{"formula": "pristine Ru(0001)", "case": "Cl atom (bonded to 3 Ru of the surface) of reacted AlMe2Cl (split into CH3Al (on Ru), CH3 (on Ru) and Cl (on Ru)), θ = 0.99 nm⁻²", "xc": "r2SCAN on r2SCAN+rVV10 geometries", "remark": "other products may be lower", "Bader charge of Cl (ground state) [e]": -0.48, "Bader charge of Cl (with the core hole, counting its charge) [e]": -0.04, "adsorbate's gain of Bader electrons with the core hole (which overstates the charge transfer)": 0.59}
{"formula": "OH-terminated amorphous SiO2 (4.1 OH nm⁻²)", "case": "Cl atom (in a molecule with no bond to the surface; bonded to 3 F) of intact adsorbed ClF3, θ = 0.69 nm⁻²", "xc": "r2SCAN on r2SCAN+rVV10 geometries", "remark": "one small patch, and a learned potential made the glass; the surface is metastable, as it has a lower form", "Bader charge of Cl (ground state) [e]": 1.30}
{"formula": "2×1-reconstructed Si(100) slab with both atoms of every dimer singly Cl-terminated", "case": "surface Cl atom (bonded to Al of the adsorbate; 2.6 Å above the adsorbate-free surface's top heavy atom) beside reacted AlMe3 (split into C2H6AlCl (with Cl from the slab, with no bond to the surface) and CH3 (on Si)), θ = 0.85 nm⁻²", "xc": "r2SCAN on r2SCAN+rVV10 geometries", "remark": "other products may be lower", "Bader charge of Cl (ground state) [e]": -0.82, "Bader charge of Cl (with the core hole, counting its charge) [e]": 0.01}
{"formula": "α-aluminum oxide", "sg": "R-3c", "case": "(Cl_{O} + F_{O}) complex, charge 0, atom: Cl with 4 Al at 2.18 to 2.34 Å, 9 O at 2.65 to 2.81 Å and 1 F at 2.67 Å, part of the defect", "xc": "r2SCAN", "Bader charge of Cl (ground state) [e]": -0.91}
{"formula": "a-Si3N4 with 4.3 NH2/nm² and 4.3 NH/nm²", "case": "Cl atom (bonded to Si; accepting an H bond from N; one of 2 alike) of intact adsorbed SiCl4, θ = 0.86 nm⁻²", "xc": "r2SCAN on r2SCAN+rVV10 geometries", "remark": "one small patch, and a learned potential made the glass; the surface is metastable, as it has a lower form; a bond of the surface opens", "Bader charge of Cl (ground state) [e]": -0.75, "Bader charge of Cl (with the core hole, counting its charge) [e]": 0.00, "adsorbate's gain of Bader electrons with the core hole (which overstates the charge transfer)": 0.14}
{"formula": "nickel monosilicide", "sg": "Pnma", "case": "chlorine interstitial migration, at rest Cl takes a site of Si and pushes that atom out, at the highest saddle for diffusion within the (001) plane, Cl next to 6 Ni and 2 Si, host Si displaced off the lattice sites", "xc": "r2SCAN", "Bader charge of Cl [e]": -0.57, "Bader volume of Cl [Å³]": 14.9}